Computed values

YLuH2ClI3 (P3m1), 2 + 2 superlattice by rVV10 → direction-averaged hole mass m_h (harmonic mean) 1.603 m_0
Sn₂Ir₂SeS (Pc, No. 7), 2/2 superlattice by r2SCAN+SOC → direction-averaged hole mass m_h (harmonic mean) 0.271 m_0
BiCs₂SbS₄ (R3m, No. 160), 1/1 superlattice by HSE06 → direction-averaged hole mass m_h (harmonic mean) 1.705 m_0
ScSF (P4/nmm, No. 129) by mBJ → direction-averaged hole mass m_h (harmonic mean) 0.601 m_0